DFT results

At the r2SCAN meta-GGA level, aluminium nitride (AlN) in F4̄3m (fully relaxed (111)[11̄0] shear deformation) shows a lowest phonon frequency at 28% shear strain (small-supercell wavevectors, translational modes excluded, negative if imaginary) of 5.89 THz.

At the r2SCAN meta-GGA level, HfC in Fm-3m (in tension along [110], other stresses relaxed) (remark: past the first instability in r2SCAN) shows a lowest normal-mode frequency of a small supercell at tensile strain ε = 17.5% (centre-of-mass translations omitted, negative for an unstable mode) of -3.30 THz, a lowest normal-mode frequency of a small supercell at tensile strain ε = 20% (centre-of-mass translations omitted, negative for an unstable mode) of -6.24 THz and a lowest normal-mode frequency of a small supercell at tensile strain ε = 22.5% (centre-of-mass translations omitted, negative for an unstable mode) of -7.95 THz.

According to r2SCAN meta-GGA, AlAs in F-43m (in tension along [210], other stresses relaxed) has a lowest normal-mode frequency of a small supercell at tensile strain ε = 22.5% (centre-of-mass translations omitted, negative for an unstable mode) of 2.49 THz.

According to r2SCAN meta-GGA, zirconium(III) nitride (ZrN) in Fm3̄m ((110)[11̄0] shear at a constant hydrostatic pressure of 4 GPa, other stress components relaxed, stress and strain relative to the hydrostatic state) has a lowest phonon frequency at 10.5% shear strain (small-supercell wavevectors, translational modes excluded, negative if imaginary) of 2.50 THz.

At the r2SCAN meta-GGA level, ceric oxide (CeO₂) in Fm3̄m (cubic fluorite, shear plane (001), shear direction [100], all other σ_ij = 0) shows a lowest phonon frequency at 24.5% shear strain (small-supercell wavevectors, translational modes excluded, negative if imaginary) of -0.06 THz.

According to r2SCAN meta-GGA, niobium trialuminide (NbAl₃) in I4/mmm (D0₂₂, isotropic in-plane tension of (110), free to relax along the normal) has a minimum phonon frequency over q-points commensurate with a small supercell at a biaxial strain of 8% (excluding acoustic modes at Γ, imaginary given as negative) of 3.00 THz and a minimum phonon frequency over q-points commensurate with a small supercell at a biaxial strain of 12% (excluding acoustic modes at Γ, imaginary given as negative) of 1.44 THz.

According to r2SCAN meta-GGA, tungsten monocarbide (WC) in P6̄m2 (WC-type, (0001)[11̄00] shear under a constant hydrostatic pressure of 8 GPa, other stress components relaxed, stress and strain relative to the hydrostatic state) has a lowest phonon frequency at 14% shear strain (small-supercell wavevectors, translational modes excluded, negative if imaginary) of 4.09 THz.

At the r2SCAN meta-GGA level, Rh₂Si in Pnma (structure type Co₂Si, lattice parameters b < a < c, [010] tensile test under uniaxial stress conditions) shows a lowest normal-mode frequency of a small supercell at tensile strain ε = 10% (centre-of-mass translations omitted, negative for an unstable mode) of 0.38 THz.

At the r2SCAN meta-GGA level, niobium disilicide (NbSi₂) in P6₂22 (C40 phase, pure shear stress on the (0001) plane in the [1̄21̄0] direction) shows a lowest Γ-point optical mode frequency at a shear strain of 21% (imaginary frequencies given as negative) of 2.51 THz.